1. ordered Ta1.5Nb1.5Rh (space group Pmm2, No. 25): r²SCAN density of states at the Fermi energy 0.46 per eV per atom
2. Mo5Cr (space group Cmmm, No. 65): r²SCAN density of states at the Fermi energy 0.50 per eV per atom
3. CeGdPt6 (space group P4/mmm, No. 123): r²SCAN density of states at the Fermi energy 0.43 per eV per atom
4. MoFeNi6 (space group P4/mmm, No. 123): r²SCAN density of states at the Fermi energy 0.73 per eV per atom
5. MoIr2Zn2 (space group Cmmm, No. 65): r²SCAN density of states at the Fermi energy 0.44 per eV per atom
6. Ca2Ag2Ga3 (space group C2/m, No. 12): r²SCAN density of states at the Fermi energy 0.40 per eV per atom
7. TaNiPt (space group Ama2, No. 40): r²SCAN density of states at the Fermi energy 0.38 per eV per atom
8. La3In2Ge (space group P-3m1, No. 164): r²SCAN density of states at the Fermi energy 0.46 per eV per atom
9. YScAs2 (space group P4/mmm, No. 123): r²SCAN density of states at the Fermi energy 0.086 per eV per atom
10. Y8In (space group I4/mmm): r²SCAN density of states at the Fermi energy 0.84 per eV per atom
11. TiCo5 (space group Cmmm): r²SCAN density of states at the Fermi energy 0.64 per eV per atom
12. MgRhCu2 (space group P4/mmm, No. 123): r²SCAN density of states at the Fermi energy 0.53 per eV per atom